Task: estimate the result of a mean-field microkinetic model on rev-vdW-DF2 (worse than guessing on published processes) for thermal (plasma-free) ALD of W on W(110), W(CO)<sub>6</sub> + O<sub>2</sub> chemistry (doses: 10 Pa for 2 s then 100 Pa for 10 s, with 5 s purges) (remark: this model missed its lab check; the growth of metal is probably false, as such processes give oxides; the model has no sink for the precursor's carbon, so any that stays limits growth; no sign that the precursor is stable; saturation is unsure, as dense layers rebuild the surface; rests on which adsorbates are assumed to crowd each other; the precursor may go on decomposing, so the real window may end far lower; the film may be impure).
Answer: high-temperature end of the ALD window for a scan from 50 to 400 °C 400 °C